Crystal	Space group	Theory	Result
Co3FeMn4	Immm, No. 71	r²SCAN	d(log moment)/d(log volume) 0.59; bulk modulus 150 GPa
Ag3CaPd	P2_1/m, No. 11	r²SCAN	average partial charge on calcium by Bader partitioning 1.37 e; average partial charge on palladium by Bader partitioning -0.58 e; average partial charge on silver by Bader partitioning -0.26 e